Simulation summary

Formula & Case & Method & Remark & Result \\
\hline
amorphous GaZnO_x (Ga/Zn = 2/1) & O atom (bonded to 2 Ga and 1 Zn at 1.83 to 1.97 Å), defect-free, quenched sample 7 & LAK on r2SCAN geometries & such values missed their lab check; a learned potential made the glass & ¹⁷O quadrupolar coupling constant C_Q 5.13 MHz \\
hexagonal boron nitride & pair made of an O-on-N substitution and an Al-on-B substitution (O$_{\mathrm{N}}$–Al$_{\mathrm{B}}$), at the measured lattice, charge 0, spin 1/2, about Cs symmetry, nucleus: O with 2 B at 1.43 Å and 1 Al at 1.88 Å, part of the defect, 3.26 Å from the atom with the most spin & HSE06 & - & atomic p spin population ρ$_p$ (PAW sphere) 0.029 electrons \\